[PET-OMat-S (machine-learned potential)] ZrCo2Ge (space group Immm): highest zone-center phonon frequency of the computed cell = 236.3 cm-1
[r2SCAN] KRbMg2Sb2 (space group P4mm): highest zone-center phonon frequency of the computed cell = 271.1 cm-1
[HSE06] Cd3InGa2P3Se3 (space group Cm): highest zone-center phonon frequency of the computed cell = 348.9 cm-1, E_mix (ref. CdInPSe and CdGaPSe, both R3m) = -2.278 meV/atom
[PET-OMat-S (machine-learned potential)] TaCo3Al2 (space group P4/mmm): highest zone-center phonon frequency of the computed cell = 385.8 cm-1
[r2SCAN] KRbZrClI3Br2 (space group P1): highest zone-center phonon frequency of the computed cell = 296.0 cm-1, E_mix (ref. Rb2ZrClI3Br2 and K2ZrClI3Br2, both Cm) = -0.373 meV/atom
[HSE06] Sr2CuAgF8 (space group Fmmm): highest zone-center phonon frequency of the computed cell = 474.9 cm-1, highest spin magnetic moment among all atomic sites = 0.825 μ_B, E_mix (ref. SrAgF4 and SrCuF4, both I4/mcm) = -55.34 meV/atom
[r2SCAN] antiperovskite Cr3PtN (remark: doubtful): highest zone-center phonon frequency of the computed cell = 662.2 cm-1
[PET-MAD-S 1.6+D3(BJ) (machine-learned potential)] GaBr (space group Cmcm) (remark: doubtful: it relaxed to a cell whose proportions differ from the given one's by over 8%): highest zone-center phonon frequency of the computed cell = 334.6 cm-1